[DFT (r2SCAN)] GaAu6CuBa2 (No. 166): n(Ba 5p) per atom summed over filled states = 6.0, band center ε_5p − E_F of occupied Ba states = -14.26 eV, n(Cu 3d) per atom summed over filled states = 9.8, band center ε_3d − E_F of occupied Cu states = -2.79 eV, n(Au 5d) per atom summed over filled states = 9.8, band center ε_5d − E_F of occupied Au states = -4.63 eV
[DFT (r2SCAN)] AlPt4La2Si3 (No. 115): n(La 5d) per atom summed over filled states = 2.2, band center ε_5d − E_F of occupied La states = -2.88 eV, n(La 4f) per atom summed over filled states = 0.2, band center ε_4f − E_F of occupied La states = -2.38 eV, n(Pt 5d) per atom summed over filled states = 8.9, band center ε_5d − E_F of occupied Pt states = -4.12 eV
[r2SCAN+rVV10] C12H14AgF6N6Sb (No. 15): n(F 2p) per atom summed over filled states = 5.6, DOS-weighted average of E − E_VBM over occupied F 2p states = -5.22 eV
[DFT (r2SCAN)] ZnCu2La8 (No. 12): n(La 5d) per atom summed over filled states = 2.4, band center ε_5d − E_F of occupied La states = -1.20 eV, n(La 4f) per atom summed over filled states = 0.1, band center ε_4f − E_F of occupied La states = -0.90 eV, n(Cu 3d) per atom summed over filled states = 9.6, band center ε_3d − E_F of occupied Cu states = -3.23 eV
[DFT (r2SCAN)] PtCs2H4 (No. 136): n(Cs 5p) per atom summed over filled states = 6.0, DOS-weighted average of E − E_VBM over occupied Cs 5p states = -7.53 eV, n(Pt 5d) per atom summed over filled states = 9.1, DOS-weighted average of E − E_VBM over occupied Pt 5d states = -0.85 eV, n(H 1s) per atom summed over filled states = 1.3, DOS-weighted average of E − E_VBM over occupied H 1s states = -1.92 eV
[r2SCAN+rVV10] Nb2SiTe4 (No. 2): n(Nb 4d) per atom summed over filled states = 4.4, DOS-weighted average of E − E_VBM over occupied Nb 4d states = -2.63 eV, n(Si 3p) per atom summed over filled states = 2.7, n(Te 5s) per atom summed over filled states = 1.8, DOS-weighted average of E − E_VBM over occupied Te 5s states = -11.55 eV, n(Te 5p) per atom summed over filled states = 4.1
[DFT (r2SCAN)] CuNi4 (No. 87): n(Ni 3d) per atom summed over filled states = 8.8, band center ε_3d − E_F of occupied Ni states = -2.18 eV, n(Cu 3d) per atom summed over filled states = 9.7, band center ε_3d − E_F of occupied Cu states = -3.10 eV
[r2SCAN+rVV10] Pd2CoCs2Se4 (No. 69): n(Se 4p) per atom summed over filled states = 4.6, DOS-weighted average of E − E_VBM over occupied Se 4p states = -3.25 eV
[DFT (r2SCAN)] PdLaF6 (No. 225): n(La 5d) per atom summed over filled states = 0.9, DOS-weighted average of E − E_VBM over occupied La 5d states = -4.37 eV, n(La 4f) per atom summed over filled states = 0.2, DOS-weighted average of E − E_VBM over occupied La 4f states = -3.74 eV, n(Pd 4d) per atom summed over filled states = 7.8, DOS-weighted average of E − E_VBM over occupied Pd 4d states = -3.29 eV
[DFT (r2SCAN)] Ir2SrGeSi (No. 107): n(Si 3p) per atom summed over filled states = 2.9, band center ε_3p − E_F of occupied Si states = -4.21 eV
[DFT (r2SCAN)] ZnRhRuGe (No. 216): n(Ru 4d) per atom summed over filled states = 7.7, band center ε_4d − E_F of occupied Ru states = -2.24 eV, n(Rh 4d) per atom summed over filled states = 8.5, band center ε_4d − E_F of occupied Rh states = -2.79 eV, n(Zn 3d) per atom summed over filled states = 10, band center ε_3d − E_F of occupied Zn states = -7.41 eV
[DFT (r2SCAN)] Ag9Al2Sn (P4/mmm): n(Sn 5p) per atom summed over filled states = 3.2, band center ε_5p − E_F of occupied Sn states = -3.35 eV
[DFT (r2SCAN)] PtFe3N (No. 221): n(Fe 3d) per atom summed over filled states = 6.5, band center ε_3d − E_F of occupied Fe states = -3.25 eV, n(Pt 5d) per atom summed over filled states = 9.1, band center ε_5d − E_F of occupied Pt states = -3.60 eV, n(N 2p) per atom summed over filled states = 4.4, band center ε_2p − E_F of occupied N states = -6.67 eV
[DFT (r2SCAN)] Sn2GaMg4 (No. 1): n(Ga 4s) per atom summed over filled states = 1.6, band center ε_4s − E_F of occupied Ga states = -6.20 eV, n(Ga 4p) per atom summed over filled states = 3.3, band center ε_4p − E_F of occupied Ga states = -2.39 eV, n(Sn 5s) per atom summed over filled states = 1.7, band center ε_5s − E_F of occupied Sn states = -7.27 eV
[DFT (r2SCAN)] FeRh2Al8 (Immm): n(Fe 3d) per atom summed over filled states = 7.0, band center ε_3d − E_F of occupied Fe states = -2.23 eV, n(Rh 4d) per atom summed over filled states = 8.5, band center ε_4d − E_F of occupied Rh states = -3.58 eV, n(Al 3p) per atom summed over filled states = 2.2, band center ε_3p − E_F of occupied Al states = -4.41 eV
[r2SCAN+rVV10] CuTe2 (P-3m1): n(Cu 3d) per atom summed over filled states = 9.7, band center ε_3d − E_F of occupied Cu states = -3.35 eV, n(Te 5s) per atom summed over filled states = 1.9, band center ε_5s − E_F of occupied Te states = -11.51 eV, n(Te 5p) per atom summed over filled states = 4.2, band center ε_5p − E_F of occupied Te states = -3.33 eV